Calculated properties

Bi₂In₂Pt in C2/c, under biaxial strain of +3.6% in the (001) plane
functional: PBE
a: 12.49 Å
lattice parameter b: 6.802 Å
c-axis lattice parameter: 6.362 Å
ρ: 10.35 g cm⁻³
mean nearest-neighbour (NN) spacing: 2.870 Å
shortest Bi–X distance (X in the first shell): 2.947 Å

AlNbO₈Zr₂ in I4̄
functional: r2SCAN
a: 4.950 Å
c-axis lattice parameter: 10.45 Å
ρ: 5.585 g cm⁻³
mean nearest-neighbour (NN) spacing: 1.892 Å
shortest Zr–X distance (X in the first shell): 2.103 Å
first-shell Zr bond distance (max.): 2.325 Å